ScCr(BO<sub>3</sub>)<sub>2</sub> (space group #148), temperature: 300 | Boltzmann equation in r²SCAN (remark: without scattering by spins) | BTE-calculated mean phonon thermal conductivity κ<sub>ph</sub> at room temperature using the r²SCAN functional 24.38 W m-1 K-1 | κ<sub>lat</sub> along the lowest-conductivity axis (T = 300 K, BTE, r²SCAN) 20.79 W m-1 K-1 | κ<sub>ph</sub> anisotropy ratio (max/min, 300 K, r2SCAN-BTE) 1.26
Mg<sub>3</sub>Pt<sub>2</sub>H<sub>2</sub> (space group #139) | r2SCAN meta-GGA | formation enthalpy -0.53 eV per atom
MgHfF<sub>6</sub> (space group #225) | HSE06 hybrid DFT | maximum directional lattice thermal conductivity κ<sub>lat</sub> at room temperature (BTE with HSE06 force constants) 3.75 W m-1 K-1
ScNb<sub>4</sub>C<sub>4</sub>N (space group #139), spin-orbit: if heavy | anisotropic Eliashberg theory in r²SCAN | anisotropic Eliashberg T<sub>c</sub> (r2SCAN, with any spin-orbit correction) 14.5 K
Te<sub>3</sub>SeO<sub>8</sub> (space group #2) | r2SCAN meta-GGA | ion-clamped dielectric constant 4.68
Ba5O3Se2 (space group Immm) | r²SCAN+rVV10 | net magnetic moment μ 0.00 μB per atom
TiNbC<sub>2</sub> (space group #123) | GGA-PBEsol | B<sub>0</sub> 297 GPa
Ba4Au2Sn21 (space group Fmm2) | r2SCAN meta-GGA | cell volume per atom 33.1 Å3/atom